Simulation summary

Q: What does r2SCAN give for an In atom (bonded to 4 O; 3.57 Å from the defect) at an O vacancy with one H 2.5 Å away (charge -1; as H on metal; the missing O was bonded to 3 In; the metals nearest to the vacant site are In at 1.6 Å, In at 1.9 Å, In at 2.2 Å, Ga at 3.2 Å and In at 3.5 Å) in amorphous InGaO_x (In/Ga = 1/1) (remark: such values missed their lab check, which had only other elements; a learned potential made the glass; metals trap two of the electrons, and in HSE06 such forms are almost never as stable as charge +1; the sign means little, as η is near 1)?
A: The quadrupole coupling constant C_Q of ¹¹⁵In is 286 MHz and the EFG asymmetry parameter η is 0.99.

Task: estimate the r²SCAN+rVV10 with HSE06 band edges result for Fe in an interstitial position in 2H-molybdenum diselenide (P63/mmc) (remark: a lower state may be missing; less sure for a partly filled d or f shell; a charge may not be stable).
Answer: (2+/+) level relative to the valence band maximum 0.21 eV and (2+/+) level's depth below the conduction band minimum 1.18 eV